Simulation summary

crystal & symmetry & case & functional & remark & result \\
\hline
HfPd2Te3Se3 & P3m1 & - & BEEF-vdW & doubtful: it includes the strain energy of another functional's geometry & formation energy from the elements -0.49 eV per atom \\
NbMoInC (niobium molybdenum indium carbide) & P$\bar{3}$m1 & - & MS0 & - & cell volume per atom 15.0 Å³ per atom \\
Mg$_2$HgZnS$_4$ (magnesium mercury zinc sulfide) & Cm & - & DFT (r2SCAN) & - & median energy of optical transitions 6.603 eV \\
C$_3$Si$_7$ & Cm & +2.4% biaxial strain in the (001) plane & DFT (r2SCAN) & - & cell volume per atom 14.1 Å³ per atom \\
Ti2WMoCo8 & P3m1 & +3.6% shear strain between [0001] and [1-100] & DFT (r2SCAN) & doubtful & nearest-neighbor distance averaged over all atoms 2.432 Å; shortest Co–neighbor distance in the first coordination shell 2.312 Å; distance from Co to its farthest first-shell neighbor 2.407 Å \\
BiSbTe3 & - & sheet, +2% uniaxial strain along a shortest lattice vector & DFT-PBEsol & - & electron band mass 0.09 m₀ \\
LiNiO$_6$I & P312 & - & hybrid DFT (HSE06) & - & electron band mass 2.17 m₀ \\
Li3N & P6/mmm & - & hybrid DFT (HSE06) & - & median energy of optical transitions 4.962 eV; structural energy difference relative to the Pm$\bar{3}$m form -6.12 meV/atom \\